First-principles data

With HSE06 on r²SCAN+rVV10 geometries, we obtain for a free-standing (100) film of 6 cation layers cut from polar orthorhombic (Pca21) HfO2 (polar axis c, with 2 HF taken up on each face per 25 Å² cell) (remark: not checked against measurements) a surface energy (mean of both faces, relative to the crystal and free HF at 0 K) of -0.82 J/m², an energy relative to the bulk monoclinic (P21/c) phase and free HF at 0 K of -142.3 meV per cation, an energy of the crystal that it was cut from relative to the bulk monoclinic (P21/c) phase of 72.4 meV per cation and an energy change from the bare film (per HF taken up, negative if favorable) of -1.846 eV.